DFT results

CaCrP2O7 [P-1] was studied in r2SCAN + SOC, where its m_L(Cr) with the spin axis along [−0.23 1 0.15] equals -0.011 μB.
Within r2SCAN + SOC, Rh3PdPt3 [R-3, No. 148] is found to have an orbital moment per Rh atom (M ∥ c) of 0.052 μB, an orbital moment per Pd atom (M ∥ c) of 0.014 μB, an orbital moment per Pt atom (M ∥ c) of 0.073 μB, an orbital moment of Rh for a-axis magnetisation of 0.058 μB, an orbital moment of Pd for a-axis magnetisation of 0.014 μB and an orbital moment of Pt for a-axis magnetisation of 0.068 μB.
Within r2SCAN + SOC, VCoNi2 [P4/mmm, No. 123] is found to have an orbital moment per Co atom (M ∥ c) of 0.040 μB.
Within r2SCAN + SOC, ScFe2Si2 [I4/mmm, No. 139] is found to have an orbital moment per Sc atom (M ∥ c) of 0.006 μB, an orbital moment per Fe atom (M ∥ c) of 0.059 μB, an orbital moment of Sc for a-axis magnetisation of 0.013 μB and an orbital moment of Fe for a-axis magnetisation of 0.056 μB.